First-principles data

According to DFT (r2SCAN), InAl2 (space group P-3m1) (-2% biaxial strain in the (0001) plane) has a cell volume per atom of 19 A^3/atom.
According to hybrid DFT (HSE06), YLaO₃ (space group R3̄) (9 GPa) has a dilatation ΔV/V of -6.621 %.
At the SevenNet-0 (machine-learned potential) level, IrSc₃O (space group R3̄c) shows a cell volume per atom of 15 A^3/atom.
At the DFT (r2SCAN) level, NiFeZr₄Sb₂ (space group Pm) shows a calculated Eg of 0.0 eV.